Calculated properties

With r2SCAN+rVV10, we obtain for the band of the O-H stretch of hydrogen-bonded OH bonded to Si (one mode per cell) at the reacting site after the step O-Hf(C5H5)(OH)2* + H2O → O-Hf(OH)3* + CpH (earlier: HfCp(NMe2)3 binds at O-H and loses NMe2 as HNMe2, then H2O replaces the grafted group's NMe2 with OH, releasing HNMe2 (twice)) on (101) surface of α-cristobalite SiO2 with 4.9 Q³ silanols/nm² (slab model with a cell area of 1.6 nm²) (remark: not checked against measurements; the product may have lower forms) an IIR per cell (E ⊥ surface) of 440 km/mol.